First-principles data

When the gas-phase dissociative ionization e⁻ + Zn(OtBu) → Zn + OtBu⁺ (rearranged) + 2 e⁻ is calculated with CCSD(T)//ωB97X-D3(BJ) (remark: not checked against measurements), the E_th (thermochemical, 0 K) is 7.41 eV. When the gas-phase dissociative electron attachment e⁻ + SiCl3(OH) → SiCl3⁻ + OH is calculated with B2GP-PLYP-D3(BJ)//ωB97X-D3(BJ) (remark: not checked against measurements), the E_th (thermochemical, 0 K) is 2.62 eV.